Computed values

With PBEsol on HSE06 geometries, we obtain for the point defect Ag_{i} in Ga1 N1 (spin-1/2 center with charge +2, near-Cs symmetry) a summed spin population Σρ(Ag) of 0.12 electrons, a summed spin population Σρ(Ga) of 0.02 electrons and a summed spin population Σρ(N) of 0.87 electrons.
With r²SCAN on HSE06 geometries, we obtain for the S_{O}–Ag_{Zn} pair in O1 Zn1 (q = 0, S = 1/2, approximately C_3v symmetry) a summed spin population Σρ(Ag) of 0.32 electrons, a summed spin population Σρ(O) of 0.34 electrons, a summed spin population Σρ(S) of 0.30 electrons and a summed spin population Σρ(Zn) of 0.04 electrons.